| formula | space group | theory | result |
|---|---|---|---|
| monoclinic Ti3Nb2Mo(013) surface | P21/m | r2SCAN | specific surface energy 2.2 J/m² |
| LaCrSe3 | Pnma | r²SCAN+DMFT at 600 K with a fixed double counting, paramagnetic | maximum DMFT instantaneous local moment √⟨m_z²⟩ 3.44 μB; max. long-lived local moment m_z (DMFT, PM phase) 3.20 μB |
| SrHgO2 | R-3m | AFQMC on cohesion (against r²SCAN) | auxiliary-field quantum Monte Carlo correction to the cohesive energy -0.06 eV/atom |
| orthorhombic W2CoB2 | Immm | r2SCAN | D_calc 14.65 g/cm³; decomposition energy (negative if stable) -17 meV atom⁻¹; cohesive energy (E_coh) 7.03 eV/atom; DOS at the Fermi level 0.47 per eV per atom |